Calculated properties

| Formula | Space group | System | Method | Remark | Result |
|---|---|---|---|---|---|
| a-SiC:H with 42 at.% H (modeled as Si<sub>40</sub>C<sub>44</sub>H<sub>60</sub>) | - | reaction Si-C + NH3 → Si-NH2 + H-C of one molecule with one Si-C bond, at a representative 1.9 Å Si–C bond, with the attacked Si coordinated by 4 C, and the leaving C by 2 H and 2 Si at 106°, 108° and 109° to that bond | PBE0-D3(BJ) on r2SCAN+rVV10 geometries | not checked against measurements; the glass is a bond-switching model | energy of the molecule beside the bond before it reacts (relative to the free gas and the empty glass) -0.04 eV |
| low-density amorphous InGaZnO<sub>4</sub> (5.24 g/cm³) | - | O atom (bonded to 2 In and 2 Zn at 1.91 to 2.22 Å), defect-free quenched configuration #4 | r2SCAN with semicore states | such values missed their lab check; a learned potential made the glass | quadrupole coupling C_Q of ¹⁷O 2.74 MHz |
| reaction 2 CoCp2(g) + 5/2 [Al(N(CH3)2)3]2(g) + 5/2 H2(g) → Co2Al5(s) + 15 CH3NCH2(g) + 10 C2H4(g) | - | - | r2SCAN+rVV10//rev-vdW-DF2 | this method missed its lab check, putting depositions too far uphill | electronic reaction energy 24.69 eV; reaction free energy with each gas at 1 bar (200 °C) 8.22 eV; reaction free energy with each gas at 1 bar (300 °C) 5.08 eV; reaction free energy with each gas at 1 bar (400 °C) 1.97 eV |
| 4H-SiC | P63mc | interstitial Cr | DD-RSH-CAM | a lower state may be missing; less sure for a partly filled d or f shell; this method missed its lab check | transition level above valence band (+3/+2) 0.80 eV; transition level below conduction band (+3/+2) 2.54 eV; transition level above valence band (+2/+1) 1.50 eV; transition level below conduction band (+2/+1) 1.84 eV; transition level above valence band (+1/0) 2.86 eV; transition level below conduction band (+1/0) 0.47 eV |
| alpha-Al<sub>2</sub>O<sub>3</sub> | R-3c, No. 167 | Zr<sub>Al</sub>–H<sub>i</sub> complex, charge 0, atom: Al with 1 H at 1.79 Å and 6 O at 1.89 to 2.05 Å, 1.8 Å from the defect | PBEsol ΔSCF on r2SCAN geometries | such values missed their lab check, which had only other elements | core-level Al 2p binding-energy shift (relative to the perfect crystal) 0.08 eV |
| amorphous InGaZnO_x (In/Ga/Zn molar ratio 2/1/2) | - | In atom (bonded to 4 O; to 5 O without the defect; 2.59 Å from the defect) at an O vacancy holding one H (charge +1; as H on metal; the missing O was bonded to 3 In and 1 Zn; nearest metals Zn at 1.8 Å, In at 2.2 Å, In at 2.4 Å, In at 2.6 Å and In at 3.2 Å) | HSE06 on r2SCAN geometries | such values missed their lab check, which had only other elements; a learned potential made the glass; the sign means little, as η is near 1 | quadrupole coupling C_Q of ¹¹⁵In 250 MHz |
| intermediate in the gas-phase ligand-exchange reaction RhCl(CO)<sub>2</sub> + Al(CH<sub>3</sub>)<sub>3</sub> → Rh(CH<sub>3</sub>)(CO)<sub>2</sub> + Al(CH<sub>3</sub>)<sub>2</sub>Cl | - | S = 0, new bonds formed and old bonds not yet broken | ωB97X-D3(BJ) | - | entropy at 298 K and 1 bar relative to the separated reactants -183.2 J/(mol K); Rh-Al distance (additional bond between the two reactants) 2.64 Å; Rh-Al Mayer bond order (additional bond between the two reactants) 0.21; total Hirshfeld charge on the first reactant's atoms 0.08 e |
| bare RuAl(110) surface | - | Cl atom (in CH3AlCl; bonded to Al, and to Ru of the surface) of reacted AlMeCl2 (split into CH3AlCl (on Ru) and Cl (on Al and Ru)), adsorption density 1.00 nm⁻² | r2SCAN ΔSCF on r2SCAN+rVV10 geometries | not checked against measurements; other products may be lower | core-level Cl 2p3/2 binding-energy shift (relative to Cl bonded to Al in gaseous AlMeCl2, after adding the adsorbate-free surface's work function) -2.49 eV; initial-state part of the Cl 2p3/2 shift (relative to Cl bonded to Al in gaseous AlMeCl2, after adding the adsorbate-free surface's work function) 0.46 eV; final-state (screening) part of the Cl 2p3/2 shift (relative to Cl bonded to Al in gaseous AlMeCl2, after adding the adsorbate-free surface's work function) -2.95 eV |
| monoclinic HfO2 | P21/c | interstitial Mo, net spin 0 μB at charge +6 and 1 μB at charge +5 | hybrid DFT (HSE06) | an unsure charge correction; such energies were too low in their lab check | vertical emission energy if radiative (electron capture at charge +6) 4.49 eV |
| amorphous In-Ga-Zn oxide (In:Ga:Zn = 3:1:2) | - | O atom (neighbours Ga at 1.90 Å (which has 5 O), Zn at 1.91 Å (5 O), In at 2.08 Å (5 O); 2.57 Å from the defect) at an O vacancy (charge +2; the missing O was bonded to 3 In and 1 Zn; nearest metals In at 2.4 Å, In at 2.5 Å, In at 2.6 Å, Zn at 2.8 Å and In at 3.5 Å), 1 eV broadening, energy scale calibrated to ZnO's measured peak | r2SCAN with half a core hole | not checked against measurements; a learned potential made the glass | peak cross-section of the O K-edge absorption (1st of 4 peaks) 1.30 Mb; peak cross-section of the O K-edge absorption (2nd of 4 peaks) 0.67 Mb; peak cross-section of the O K-edge absorption (3rd of 4 peaks) 0.79 Mb; peak cross-section of the O K-edge absorption (4th of 4 peaks) 0.60 Mb |
| SiO<sub>2</sub> on Si<sub>0.5</sub>Ge<sub>0.5</sub>(001) with the in-plane lattice parameter of the Si<sub>0.5</sub>Ge<sub>0.5</sub> fixed to that of Si | - | Si dangling bond (backed by two Si and one Ge, a centre of the Pb family) near the interface, 0.9 Å into the Si0.5Ge0.5 from interface 1, total charge +1, reaction: Si-H + H in a bond of the channel → bare Si + H2 | r2SCAN + harmonic transition-state theory | one path at one site in one model; only H's modes are counted, with one too many at the saddle; no tunnelling; the same calculation in HSE06 missed its lab check | kinetic isotope effect on the forward rate, hydrogen over deuterium (at 125 °C) 1.6; kinetic isotope effect on the forward rate, hydrogen over deuterium (at 400 °C) 1.3; kinetic isotope effect on the reverse rate, hydrogen over deuterium (at 125 °C) 2.1; kinetic isotope effect on the reverse rate, hydrogen over deuterium (at 400 °C) 1.7 |
| Si(001)-(2×1) surface terminated with hydrogen except at the reaction site | - | band of the symmetric Si-B stretch of BH2 bonded to two Si (mixed with the motion of the slab's own bonds; one mode per cell) at the reacting site after the step B2H6(g) → BH3* + BH3(g) (at the two atoms of one dimer (bare Si and bare Si)), 2.4 nm² surface cell | DFT (PBEsol) | the product may have lower forms | harmonic wavenumber 586 cm-1 |
| amorphous SiO<sub>2</sub> film surface with an areal OH density of 4.1/nm² | - | reaction OH* + triazole → C2H2N3* + H2O (triazole = 1,2,4-triazole), surface cell area 1.45 nm², p = 10 Pa | transition-state theory on optB88-vdW//r2SCAN+rVV10 | not checked against measurements; one patch of a glass that a learned potential made; the slab has a lower form | Arrhenius activation energy of desorption of the gaseous product (250 °C) 0.64 eV; log10 of the rate constant of desorption of the gaseous product in s⁻¹ (250 °C) 9.2 |
| dimerized (100) face of Si<sub>0.5</sub>Ge<sub>0.5</sub> (2×1 reconstruction, every dimer atom singly Cl-terminated) | - | reaction SiH2Cl2 → SiH2Cl* + Cl* (opening one of the surface's Si-Ge bonds), surface cell area 1.22 nm² | optB88-vdW//r2SCAN+rVV10 | r2SCAN+rVV10 missed its lab check on barriers; a lower path may exist; one random arrangement of the alloy | activation barrier (from the adsorbed state) 2.26 eV; transition-state energy (relative to the separated reactants) 1.92 eV |
| reaction cyclo[CH(Si)CHCHCHCH]* → (Cp)* + Si* on Si-terminated NiSi2(111) | - | - | harmonic transition-state theory on optB88-vdW//rev-vdW-DF2 | the same calculation in rev-vdW-DF2 missed its lab check on barriers | log10 of the forward rate constant in s⁻¹ (200 °C) 5.7; log10 of the forward rate constant in s⁻¹ (300 °C) 7.3; log10 of the forward rate constant in s⁻¹ (400 °C) 8.3; log10 of the backward rate constant in s⁻¹ (300 °C, per site at unit coverages) 3.5 |
| P substituting for Ni at the (011) twin boundary in MnP-type NiSi | - | 1.51 solute atoms per nm² | DFT (PBEsol) | not checked against measurements | segregation energy from the same sort of site in bulk NiSi (negative if bound) (most stable site) -0.42 eV |